DFT results

1. CaVB4 (P6/mmm): DFT-r2SCAN principal EFG component Vzz at the Ca site -3.18 ×10²¹ V/m², Ca quadrupolar asymmetry parameter ηQ 0.01, magnitude of the Ca quadrupole coupling constant 3.14 MHz, highest pure quadrupole resonance frequency of calcium 0.673 MHz, principal EFG component Vzz at the V site -0.92 ×10²¹ V/m², V quadrupolar asymmetry parameter ηQ 0.16